Within r2SCAN, AcN (P6₃mc) (temperature: 300) is found to have a κph ∥ c (300 K, BTE, r2SCAN) of 31.64 W/mK. Within r2SCAN, CaHg₃Ti₄O₁₂ (Im-3) is found to have a cell volume per atom of 11.3 Å³ per atom.